Calculated properties

formula & symmetry & case & method & remark & peak relaxation-time-normalized power factor at 300 K [×10¹⁰ W/(m K² s)] \\
\hline
hexagonal dysprosium nickel arsenide (Dy2NiAs2) & P63/mmc & valence-band holes & r2SCAN+SOC & The undoped crystal's own electrons and holes change the coefficient by 10 μV/K or more up to 10²¹ per cm³ at 300 K, up to 10²¹ at 600 K and up to 10²¹ at 900 K, and the second set's often at heavier doping and lower temperature too. Those values, of which some even have their sign reversed, hang on the overlap, and on giving electrons and holes the same relaxation time. r2SCAN can close a real gap. In the DFT code and without spin-orbit coupling, HSE06 gives these bands no gap & 0.00066 \\